First-principles data

Formula & Case & Functional & Remark & out-of-plane polar displacement of cations relative to anions in cation layer 2 [Å] & out-of-plane polar displacement of cations relative to anions in cation layer 3 [Å] & out-of-plane polar displacement of cations relative to anions in cation layer 4 [Å] & out-of-plane polar displacement of cations relative to anions in cation layer 5 [Å] & out-of-plane polar displacement of cations relative to anions in cation layer 6 [Å] & out-of-plane polar displacement of cations relative to anions in cation layer 7 [Å] \\
\hline
shorted FeCAP made of (001)-oriented Pca21 Hf$_{0.5}$Zr$_{0.5}$O$_{2}$ and W(110) electrodes & 8 cation planes thick, ordered alloy, bcc W strained to fit the film, abrupt single-domain model, polarization counted from cubic fluorite, with 1 O removed for each outermost cation at its top interface, polarized away from the top interface, planes counted from the interface that the polarization points away from & r²SCAN+rVV10 & not checked against measurements & 0.30 & 0.31 & 0.31 & 0.32 & 0.32 & 0.32 \\
shorted FeCAP made of (001)-oriented Pca21 Hf$_{0.5}$Zr$_{0.5}$O$_{2}$ and Mo(110) electrodes & 8 cation planes thick, ordered alloy, bcc Mo strained to fit the film, abrupt single-domain model, polarization counted from cubic fluorite, with 1/2 F added for each outermost cation at its top interface, polarized toward the top interface, planes counted from the interface that the polarization points away from & r²SCAN+rVV10 & not checked against measurements & 0.28 & 0.30 & 0.30 & 0.30 & 0.31 & 0.30 \\